Al on Hf's site in a stack of monoclinic HfO2(010) between TiN(001) electrodes with 7.5 more O per nm², 3.4 Å from the electrode's outer plane at interface 1, in the monoclinic HfO2, at a site bonded to 7 O, 9.4×10¹³ per cm² | r2SCAN (remark: one site in one model; the defect moves or rebonds away from this site; includes a wider rearrangement of the stack; not checked against measurements) | formation energy at the electrode's Fermi level (against fcc Al and hcp Hf): 2.40 eV